hydroxylated α-cristobalite SiO2(101) (single silanols, 4.9 OH/nm²), O atom (in C4H12NO3Si; bonded to H and O; donating an H bond to O) of the adsorbed product of the step O-SiH2(NEt2)* + O3 → O-SiH(NEt2)(OOOH)* (earlier: SiH2(NEt2)2 binds at O-H and loses NEt2 as HNEt2), surface concentration Γ = 0.61 nm⁻² | PBEsol ΔSCF on r²SCAN+rVV10 geometries (remark: its lab check passed, but had no case like this; the product may have lower forms; less sure, as electrons probably drifted into a level that the hole pulls down) | EB(O 1s) (adsorbate-free surface E_vac = 0, calibrated to one experimental line): 539.76 eV | XPS chemical shift of O 1s from the substrate component: 1.82 eV
2H-WSe2, substitutional chlorine on the selenium site, 2H polytype, at the measured lattice, charge +1, C3v symmetry, local vibrational mode: the only one | HSE06 hybrid DFT (remark: may lie within the host's longitudinal optical band) | vibrational frequency in the harmonic approximation: 327 1/cm
HfZrO4 [Pc], Ga on Hf's site next to La on Zr's site, polar orthorhombic phase, Hf and Zr in alternate (001) planes, charge -1, spin 1/2, about C1 symmetry, nucleus: Zr with 7 O at 2.05 to 2.30 Å, 2.15 Å from the atom with the most spin | HSE06 hybrid DFT (remark: this charge is never the stable one; the isotropic part is numerically unsure by about 3 MHz; the isotropic part lacks core polarization) | ⁹¹Zr hyperfine interaction tensor eigenvalue closest to zero: 13.7 MHz | ⁹¹Zr principal hyperfine coupling constant of intermediate magnitude: 14.8 MHz | zirconium-91 principal hyperfine coupling (largest in magnitude): 15.3 MHz
the aqueous reaction SiF3(Ge(GeH3)3) + H2O2 → SiF3(OGe(GeH3)3) + H2O, undissociated molecules at 1 mol/L in pure water, no explicit solvent | PBE0-D3(BJ)/SMD//B3LYP-D4 (remark: checked against only a few measurements) | reaction free energy at 25 °C: -429.7 kJ mol⁻¹
bare tetragonal SrTiO3(001), TiO2-ended, ordered monolayer of the alcohol C10H5F17O (R-OH → RO* + H*, R = 1H,1H,2H,2H-perfluorodecyl, H* on a surface anion), 2.2 molecules per nm², 2 per cell | rev-vdW-DF2 | number of gauche defects in the tails: 0 per cell | avg. no. of bonds to substrate: 1.5 per molecule | average distance from the adsorbate's O to the surface Ti atoms it is bonded to: 1.83 Å | adsorbate fluorine to surface titanium bond length: 2.54 Å
hexagonal Ru [P6_3/mmc, No. 194], B-C interstitial pair, 96-site supercell, pair separation 3.51 Å, 1 common host neighbor, B coordinated by 6 Ru and C by 6 Ru | RPBE on rescaled r²SCAN geometries (remark: not checked against measurements; may not be converged with the cell's size) | pair binding energy (positive when binding is favorable): -0.051 eV
clean Mo(110), C atom (bonded to 3 H and C) of intact adsorbed HNEtMe, surface concentration Γ = 0.89 nm⁻² | r²SCAN+rVV10 | shortest C–H bond length: 1.09 Å | longest C-H bond distance: 1.10 Å | C-C bond distance: 1.51 Å | z coordinate relative to the highest non-hydrogen atom of the slab without adsorbate: 3.4 Å
gaseous Cr(CO)4(NCMe), name: (acetonitrile)tetracarbonylchromium | ωB97M-V//ωB97X-D3(BJ) (remark: not checked against measurements; the double hybrid and the other functionals disagree) | vertical ionization potential: 6.84 eV | vertical first electron affinity: 0.72 eV
wurtzite ZnO, defect pair of substitutional indium on the zinc site and substitutional nitrogen on the oxygen site, charge +1, spin 1/2, about C1 symmetry, nucleus: N with 3 Zn at 1.98 to 2.12 Å and 1 In at 2.07 Å, part of the defect and with the most spin | HSE06 hybrid DFT | p-orbital spin population in the atom's PAW sphere: 0.459 electrons
a-InZnO (In:Zn = 1:3), Zn atom (bonded to 3 O; 1.88 Å from the defect) at an O vacancy (charge +2; the missing O was bonded to 4 Zn; nearest metals Zn at 1.5 Å, Zn at 1.9 Å, Zn at 2.8 Å, Zn at 2.9 Å and Zn at 3.0 Å) | r2SCAN meta-GGA (remark: not checked against measurements; a learned potential made the glass; includes a lasting rearrangement of the glass; without the cell's charged background, about 0.2 eV higher per unit of positive charge; with the core hole its sign may differ) | initial-state Zn 1s core-level binding energy shift relative to the Zn average in the defect-free film: 1.06 eV | Zn 1s BE shift (initial state only, same atom, defective minus pristine): 0.24 eV
adsorbed AlCl on Al/Ru-terminated RuAl(110) | rev-vdW-DF2 | shortest adsorbate-to-substrate Al–Ru bond distance: 2.45 Å | shortest Al(adsorbate)–Al(surface) bond length: 2.84 Å | Al–Cl bond length in the adsorbate: 2.11 Å
Co(iPr-amd)2 adsorbed on Si-terminated CoSi2(111) precovered with 6.1 H per nm², 1.49 nm² cell, iPr-amd: N,N'-diisopropylacetamidinate | rev-vdW-DF2 | q_Bader(ads): -0.84 e | Δφ on adsorption: -1.38 eV | highest adsorbate normal-mode frequency (harmonic approximation): 3085 1/cm